HfZrTiOx glass (Hf:Zr:Ti = 56:39:5); r²SCAN+rVV10 (remark: a learned potential made the glass); mean Z*_Hf 5.03 e; mean Z*_O -2.55 e; mean Z*_Ti 4.83 e; mean Z*_Zr 5.19 e
Ga0.63Zn0.32Sn0.05O1.36 glass; r²SCAN+rVV10 (remark: a learned potential made the glass); mean Z*_Ga 2.91 e; mean Z*_O -1.98 e; mean Z*_Sn 3.85 e; mean Z*_Zn 2.13 e
amorphous Si78Zr22 oxynitride with 21% N; r²SCAN+rVV10 (remark: a learned potential made the glass); mean Z*_N -2.26 e; mean Z*_O -1.92 e; mean Z*_Si 3.34 e; mean Z*_Zr 4.48 e
Zn0.42Sn0.27W0.18Si0.13O1.76 glass; r²SCAN+rVV10 (remark: a learned potential made the glass); mean Z*_O -1.94 e; mean Z*_Si 3.34 e; mean Z*_Sn 4.07 e; mean Z*_W 5.25 e; mean Z*_Zn 2.25 e
Al0.86Ti0.14Ox glass; r²SCAN+rVV10 (remark: a learned potential made the glass); mean Z*_Al 2.88 e; mean Z*_O -1.95 e; mean Z*_Ti 4.08 e
silicon-boron-carbon glass (35 at.% Si, 30 at.% B and 35 at.% C, 2.308 g/cc); r²SCAN+rVV10 (remark: a learned potential made the glass); mean Z*_B 0.76 e; mean Z*_C -2.54 e; mean Z*_Si 1.90 e
amorphous Si80B20 oxynitride with 50% N; r²SCAN+rVV10 (remark: a learned potential made the glass); mean Z*_B 1.99 e; mean Z*_N -2.13 e; mean Z*_O -1.81 e; mean Z*_Si 3.22 e
Hf0.53Sr0.3Sc0.17O1.61 glass; r²SCAN+rVV10 (remark: a learned potential made the glass); mean Z*_Hf 4.73 e; mean Z*_O -2.41 e; mean Z*_Sc 3.64 e; mean Z*_Sr 2.57 e
Zr0.77Y0.23Ox glass; r²SCAN+rVV10 (remark: a learned potential made the glass); mean Z*_O -2.54 e; mean Z*_Y 3.93 e; mean Z*_Zr 5.04 e
hafnium yttrium oxynitride glass (Hf0.79Y0.21O1.676N0.146); r²SCAN+rVV10 (remark: a learned potential made the glass); mean Z*_Hf 4.89 e; mean Z*_N -3.11 e; mean Z*_O -2.53 e; mean Z*_Y 3.91 e
Se0.39Te0.27Si0.22Sb0.12 glass; r²SCAN+rVV10 (remark: a learned potential made the glass); mean Z*_Sb 2.34 e; mean Z*_Se -1.45 e; mean Z*_Si 2.28 e; mean Z*_Te -0.83 e
SiNH glass (atomic ratio Si:N:H = 53:30:17, 2.178 g/cc); r²SCAN+rVV10 (remark: a learned potential made the glass); mean Z*_H -0.36 e; mean Z*_N -2.74 e; mean Z*_Si 1.68 e
Se0.69As0.31 glass; r²SCAN+rVV10 (remark: a learned potential made the glass); mean Z*_As 1.81 e; mean Z*_Se -0.81 e
Se0.68Ge0.23As0.09 glass; r²SCAN+rVV10 (remark: a learned potential made the glass); mean Z*_As 1.70 e; mean Z*_Ge 2.40 e; mean Z*_Se -1.03 e
Hf0.75Ti0.16Sr0.09O1.91 glass; r²SCAN+rVV10 (remark: a learned potential made the glass); mean Z*_Hf 4.99 e; mean Z*_O -2.47 e; mean Z*_Sr 2.71 e; mean Z*_Ti 4.54 e
Nb0.67Ti0.2Pb0.13O2.21 glass; r²SCAN+rVV10 (remark: a learned potential made the glass); mean Z*_Nb 6.22 e; mean Z*_O -2.56 e; mean Z*_Pb 3.40 e; mean Z*_Ti 5.14 e
Se0.49Sb0.45Ge0.06 glass; r²SCAN+rVV10 (remark: a learned potential made the glass); mean Z*_Ge 2.42 e; mean Z*_Sb 2.01 e; mean Z*_Se -2.13 e
zinc-tin-oxygen glass (28.6 at.% Zn, 14.3 at.% Sn and 57.1 at.% O); r²SCAN+rVV10 (remark: a learned potential made the glass); mean Z*_O -2.06 e; mean Z*_Sn 3.95 e; mean Z*_Zn 2.16 e
amorphous Si60Al40 oxynitride with 11% N; r²SCAN+rVV10 (remark: a learned potential made the glass); mean Z*_Al 2.72 e; mean Z*_N -2.02 e; mean Z*_O -1.71 e; mean Z*_Si 3.16 e
In0.47Zn0.27W0.16Ga0.1O1.6 glass; r²SCAN+rVV10 (remark: a learned potential made the glass); mean Z*_Ga 3.02 e; mean Z*_In 3.35 e; mean Z*_O -2.12 e; mean Z*_W 5.73 e; mean Z*_Zn 2.21 e
Ge0.32Se0.28Te0.28As0.12 glass; r²SCAN+rVV10 (remark: a learned potential made the glass); mean Z*_As 0.50 e; mean Z*_Ge 2.14 e; mean Z*_Se -1.67 e; mean Z*_Te -0.91 e
Zr0.57Ta0.27Al0.16O2.05 glass; r²SCAN+rVV10 (remark: a learned potential made the glass); mean Z*_Al 3.14 e; mean Z*_O -2.48 e; mean Z*_Ta 5.97 e; mean Z*_Zr 5.22 e
Se0.4Sb0.25As0.23Ge0.12 glass; r²SCAN+rVV10 (remark: a learned potential made the glass); mean Z*_As -0.07 e; mean Z*_Ge 2.23 e; mean Z*_Sb 1.99 e; mean Z*_Se -1.85 e
Ta0.52Ti0.21Nb0.07Te0.2O2.29 glass; r²SCAN+rVV10 (remark: a learned potential made the glass); mean Z*_Nb 6.01 e; mean Z*_O -2.53 e; mean Z*_Ta 6.49 e; mean Z*_Te 4.48 e; mean Z*_Ti 5.06 e